compound & space group & method & electron effective mass [electron masses] \\
\hline
demicheleite-(Br) (BiSBr) & Pnma & GLLB-SC & 0.47 \\